HgNO3I (Pnma), neutral Li interstitial, 48-atom cell by HSE06+D3(BJ) (remark: doubtful: a missing or small moment may come from starting with too little spin, or none) -> calculated widest gap near the Fermi level 2.764 eV, calculated gap between filled and empty levels 0.000 eV
Na2Li2MgZnTe4 (Cm) by HSE06 -> mean electron mass 0.19 m_e
Al2NP (11-20) surface (R3m), 8.7 Å film by r²SCAN -> surface energy 0.5 J/m2
pyroxene CaGe2O6Zn by HISS -> calculated band gap 5.6 eV